Calculated properties

manganese vanadium carbide (MnVC2) (No. 187) | GGA-PBEsol | density of states within about 0.2 eV of the Fermi level: 0.335 states/eV per atom
MoGeSi (I4mm) | GGA-PBE (remark: doubtful) | density of states within about 0.2 eV of the Fermi level: 0.136 states/eV per atom
CsCl-type AlFe, (110) surface plane, 8.0 Å film | GGA-PBE | density of states within about 0.2 eV of the Fermi level: 0.927 states/eV per atom | spin polarisation near the Fermi level: -56.47 % | largest spin moment on one atom: 2.043 μB
ZrTi3N4 (R-3m), (11-20) surface, 4.6 Å film | GGA-PBE | density of states within about 0.2 eV of the Fermi level: 0.527 states/eV per atom
IrCoAl2 (Fm-3m), (110) surface, 8.3 Å film | r²SCAN | density of states within about 0.2 eV of the Fermi level: 0.551 states/eV per atom
nickel disilicide, thin (111)-oriented layer, about 9 Å thick, with V for the outermost Si | GGA-PBE | density of states within about 0.2 eV of the Fermi level: 0.625 states/eV per atom | spin polarisation near the Fermi level: 67.64 % | largest spin moment on one atom: 1.185 μB
VSnS4 (C2/m) | rVV10 | density of states within about 0.2 eV of the Fermi level: 0.471 states/eV per atom | spin polarisation near the Fermi level: 58.80 % | largest spin moment on one atom: 0.706 μB
copper, (001) surface plane, 7.1 Å film | DFT-LDA | density of states within about 0.2 eV of the Fermi level: 0.314 states/eV per atom
manganese dioxide, thin (100)-oriented layer, about 9 Å thick, with S for the outermost O | r²SCAN | density of states within about 0.2 eV of the Fermi level: 0.132 states/eV per atom | spin polarisation near the Fermi level: 95.75 % | largest spin moment on one atom: 2.554 μB
BaSn5 intermetallic, thin (11-20)-oriented layer, about 8 Å thick, with Pb for the outermost Sn | r²SCAN (remark: doubtful) | density of states within about 0.2 eV of the Fermi level: 0.514 states/eV per atom
gold aluminum telluride (AuAlTe2) (No. 156) | GGA-PBEsol | density of states within about 0.2 eV of the Fermi level: 0.273 states/eV per atom | mean Fermi velocity: 3.216 10⁵ m/s
palladium monosilicide (No. 198) | optB88-vdW | density of states within about 0.2 eV of the Fermi level: 0.325 states/eV per atom
WMo intermetallic, thin (010)-oriented layer, about 9 Å thick ({110} on the underlying cubic axes), with Ru for the outermost Mo | GGA-PBE | density of states within about 0.2 eV of the Fermi level: 1.148 states/eV per atom
Hf3CN2 (No. 71), (001) surface plane, 19.3 Å film | DFT-LDA | density of states within about 0.2 eV of the Fermi level: 0.294 states/eV per atom
palladium tantalum niobium selenide (PdTaNbSe6) (No. 8), freestanding sheet, 2 layers | GGA-PBE | density of states within about 0.2 eV of the Fermi level: 0.178 states/eV per atom
pyrite-type PtBi2 (Pa-3), (001) surface, 10.3 Å film | GGA-PBE | density of states within about 0.2 eV of the Fermi level: 0.447 states/eV per atom